First-principles data

Bi5Hf3La in P-62m by RPBE -> density of states N(E) averaged over approximately EF ± 0.2 eV 0.549 states/eV per atom
TiSe2, freestanding sheet, biaxially strained in plane by +1.5% by DFT (PBEsol) -> density of states N(E) averaged over approximately EF ± 0.2 eV 0.276 states/eV per atom, strain energy per atom 3.327 meV per atom, average in-plane stress σ2D (+ tensile, − compressive) 1.004 N/m
LaYNi2O6 in P4/mmm by DFT-LDA -> density of states N(E) averaged over approximately EF ± 0.2 eV 0.276 states/eV per atom
NiAs-type MoN in P6_3/mmc, uniaxial strain ∥ [0001]: +1.5% by DFT-LDA -> density of states N(E) averaged over approximately EF ± 0.2 eV 0.479 states/eV per atom, mean Fermi speed 7.058 10⁵ m/s, uniaxial stress (tension positive) 10.93 GPa
ReMoS3Se in P3m1 by DFT-LDA -> density of states N(E) averaged over approximately EF ± 0.2 eV 0.589 states/eV per atom, maximum local spin moment 0.000 Bohr magnetons
RuRh in C2, +1% biaxial strain in the (010) plane, other dimensions held by DFT (PBE) -> density of states N(E) averaged over approximately EF ± 0.2 eV 1.018 states/eV per atom
VRuCN in P3m1, with the lattice vectors of RuMoCN by DFT (PBEsol) -> density of states N(E) averaged over approximately EF ± 0.2 eV 0.631 states/eV per atom
Se in C2/m by PBE+D3(BJ) (remark: doubtful) -> density of states N(E) averaged over approximately EF ± 0.2 eV 0.154 states/eV per atom, mean Fermi speed 5.707 10⁵ m/s
tetragonal RuTa, under biaxial strain of -1% in the (001) plane by DFT-LDA -> density of states N(E) averaged over approximately EF ± 0.2 eV 0.971 states/eV per atom, mean Fermi speed 5.277 10⁵ m/s, strain energy per atom 3.331 meV per atom, avg. in-plane stress (+ = tension) -3.207 GPa
Nb2TiRe in P2/m by r2SCAN meta-GGA -> density of states N(E) averaged over approximately EF ± 0.2 eV 0.975 states/eV per atom, mean Fermi speed 4.158 10⁵ m/s
Mg2EuSb2 in P-3m1, with the lattice vectors of CaMg2Sb2 by r2SCAN meta-GGA (remark: doubtful) -> density of states N(E) averaged over approximately EF ± 0.2 eV 0.218 states/eV per atom, spin polarization near EF 95.44 %
Ni2PdRuSi4 in Pm by DFT-LDA -> density of states N(E) averaged over approximately EF ± 0.2 eV 0.214 states/eV per atom
WMoP2Br2 in P-6m2 by DFT-LDA -> density of states N(E) averaged over approximately EF ± 0.2 eV 0.966 states/eV per atom
TaMoC2 in P4/mmm, +1% uniaxial strain along [110] by DFT (PBE) -> density of states N(E) averaged over approximately EF ± 0.2 eV 0.474 states/eV per atom, strain energy per atom 2.024 meV per atom, uniaxial stress (tension positive) 6.101 GPa
NbHfN2 in P4/mmm, with the lattice vectors of HfZrN2 by DFT (PBE) -> density of states N(E) averaged over approximately EF ± 0.2 eV 0.475 states/eV per atom
MoCrN2 in P-3m1 by r2SCAN meta-GGA -> density of states N(E) averaged over approximately EF ± 0.2 eV 0.624 states/eV per atom, mean Fermi speed 4.691 10⁵ m/s